Calculated properties

Crystal	Space group	System	Method	Remark	Result
CuSe₂Cl	P2₁/c, #14	2D sheet, 5L	r2SCAN+D3(BJ)-ATM	-	cleavage energy 0.28 J/m²
PtTeCl₂	P2₁/m, #11	Se_Cl (1-fold site), 1 of 16 replaced	MS-B86bl	-	total magnetization of the cell 0.999 μB; largest on-site spin moment 0.354 μB
Zn₅CdS₅Se	P2, #3	-	HSE06	-	density 4.403 g cm⁻³; nearest-neighbor distance averaged over all atoms 2.378 angstrom; length of lattice vector a 5.549 angstrom; length of lattice vector b 5.548 angstrom; unit-cell parameter c 8.761 angstrom; β (conventional cell) 108.4 deg
ZrNiGe	P63mc	(11-20) surface, 6.1 Å film	TASK	-	WF 3.88 eV
Cd3ZnSSe3	Pm	In substituting for Cd (site 1 of 3), 1 in 12	HSE06	-	calculated widest gap in the density of states around E_F 1.427 eV; calculated gap between the highest occupied and lowest unoccupied levels 0.000 eV
V₄MoMn₅	P4/mmm, #123	-	r2SCAN+rVV10	doubtful: it includes the strain energy of another functional's geometry	ΔE_f -0.10 eV/atom
Mg5Se4Te	I-4m2	(100) surface, 8.6 Å film	MS0	-	calculated minimum direct energy gap 2.855 eV
Pb2HfNbO6	Fm-3m	-	HSE03	-	average DOS within approximately ±0.4 eV of the Fermi level 0.357 states/eV per atom
Zr₃CN₂	P6̄m2, #187	Cᵢ⁰, 36-atom cell, μ_i = μ_i(pure element)	HSE06	doubtful: it includes the strain energy of another functional's geometry	formation enthalpy 3.53 eV
MnGa₂SbO₈	Cmmm, #65	V_O⁰ (next to 1 Ga, 1 Mn and 1 Sb), simulation box of 24 atoms	r2SCAN	-	average outward relaxation of the first-neighbor shell around the defect 0.214 angstrom; largest host-atom relaxation distance 0.284 angstrom
Fe₂SN₃	Pm, #6	-	r2SCAN	doubtful: the cell isn't fully relaxed	V/N 9.2 Å³/atom
post-perovskite CaIrO3	-	Bi substituting for Ir, 1 in 6	r2SCAN	-	length of lattice vector a 3.193 angstrom; length of lattice vector b 9.915 angstrom; unit-cell parameter c 7.363 angstrom; mean distance between the dopant and its 6 nearest neighbours 2.147 angstrom; ΔV/V (per-atom volumes) 3.517 %
V₃Cr₃Ge₂ (101̄0)	R32, #155	t_film = 7.5 Å	HSEsol	-	WF 4.33 eV
Sc₂Ag₂Al (100)	Cmmm, #65	t_film = 8.8 Å	PET-OMat-S (machine-learned potential)	-	specific surface energy 1.22 J/m²
Li₂CaAg₂P₂ (101̄1)	R3̄m, #166	t_film = 10.9 Å	r2SCAN+D4+SOC	-	calculated minimum direct energy gap 0.548 eV
Ru₄Ni (001)	Immm, #71	t_film = 6.5 Å	r2SCAN	-	nearest-neighbor distance averaged over all atoms 2.477 angstrom; separation of the film's two opposite outermost atomic planes 4.872 angstrom; minimum atomic pair distance r_min 2.436 angstrom
Cd₄S₃Te	P4̄m2, #115	Sb_S (site 2 of 2), 1 of 12 replaced	MS-PBEl	doubtful	calculated widest gap in the density of states around E_F 0.687 eV
NbPd₂	-	film with its surfaces parallel to the (110) planes, thickness ≈ 9 Å, Ta substituted for the outermost Nb	HSE06	-	average DOS within approximately ±0.2 eV of the Fermi level 0.506 states/eV per atom
MgAu₂F₈	P2₁/c, #14	Bi_Mg, 1 of 4 replaced	r2SCAN	-	length of lattice vector a 5.665 angstrom; length of lattice vector b 5.482 angstrom; unit-cell parameter c 11.05 angstrom; mean distance between the dopant and its 6 nearest neighbours 2.328 angstrom; ΔV/V (per-atom volumes) 4.011 %
Cs₂MgCdAs₂	P4̄m2, #115	-	r2SCAN	-	bulk elastic modulus 22 GPa
CoNi₂ (0001)	P3̄m1, #164	t_film = 12.0 Å	PBEsol	-	calculated energy gap 0.00 eV
MgLaZn₂In (100)	I4̄m2, #119	t_film = 8.8 Å	r2SCAN	-	WF 3.64 eV
Cd₃HgSe₂Te₂	Pm, #6	Hg_Cd⁰ (site 3 of 3), simulation box of 32 atoms	PBEsol0	-	calculated widest gap in the density of states around E_F 0.972 eV; calculated gap between the highest occupied and lowest unoccupied levels 0.972 eV
wurtzite zinc telluride	P6₃mc, #186	Ge_Zn, 1 of 18 replaced	r2SCAN	-	length of lattice vector a 4.334 angstrom; unit-cell parameter c 7.150 angstrom; mean distance between the dopant and its 4 nearest neighbours 2.862 angstrom; ΔV/V (per-atom volumes) 1.706 %
ScNiZn₄	Pmma, #51	W_Sc, 1 of 4 replaced	OFR2	doubtful: it includes the strain energy of another functional's geometry	substitution energy E_sub 2.82 eV
stannite-type Cu₂CdGeTe₄	-	Ti_Cu, 1 of 8 replaced	r2SCAN	-	length of lattice vector a 6.225 angstrom; unit-cell parameter c 12.14 angstrom; mean distance between the dopant and its 4 nearest neighbours 2.726 angstrom; ΔV/V (per-atom volumes) 2.578 %
TiMoNi₄Si₉	Cm, #8	-	PBEsol	-	average DOS within approximately ±0.4 eV of the Fermi level 0.412 states/eV per atom
L12 Ag₃In	-	Mn_In, 1 of 8 replaced	BEEF-vdW	doubtful: the cell isn't fully relaxed	average DOS within approximately ±0.4 eV of the Fermi level 0.354 states/eV per atom; spin polarization near E_F -7.36 %; total magnetization of the cell 4.154 μB; largest on-site spin moment 4.104 μB
Pt₃Ni	-	film with its surfaces parallel to the (100) planes, thickness ≈ 8 Å, V substituted for the outermost Ni	r2SCAN	-	net magnetization 0.30 Bohr magnetons per atom
BaRh₂Zn (112̄0)	R3̄m, #166	t_film = 8.8 Å	LDA	-	WF 3.62 eV
FePt₂Au (110)	P4/mmm, #123	t_film = 7.8 Å	LDA	-	net magnetization 0.93 Bohr magnetons per atom
MgCd₂Se₃ (101̄0)	P3̄m1, #164	t_film = 6.8 Å	r2SCAN	-	ionization potential (IP) 4.87 eV